Task: estimate the GGA-PBE result for rhombohedral silver(I) orthoborate (Ag$_3$BO$_3$) in R$\bar{3}$c (+0.75% biaxial strain parallel to (0001)).
Answer: conduction-band effective mass 0.57 mₑ

Q: What does GGA-PBEsol give for trigonal Sc$_2$BN$_3$ in P3m1?
A: The conduction-band effective mass is 0.31 mₑ.

Q: What does AM05 give for tetragonal Li$_2$TiWO$_6$ in P4/m?
A: The conduction-band effective mass is 0.48 mₑ.

Q: What does GGA-PBEsol give for trigonal Cd$_4$Zn$_2$SSe$_5$ in P3m1 (ε$_{biax}$ = -1.5% in the (0001) plane, all other strains zero)?
A: The conduction-band effective mass is 0.07 mₑ.

Task: estimate the rSCAN result for orthorhombic Ga$_2$AlSb$_3$ in Imm2.
Answer: conduction-band effective mass 0.05 mₑ

Q: What does DFT-LDA give for GaAl3As4 in Cc?
A: The conduction-band effective mass is 0.09 mₑ.

Q: What does WC give for NaLaTi2O6 in P4/mmm?
A: The conduction-band effective mass is 0.59 mₑ.

Q: What does WC give for Li2BiNbO6 in Fm-3m?
A: The conduction-band effective mass is 0.26 mₑ.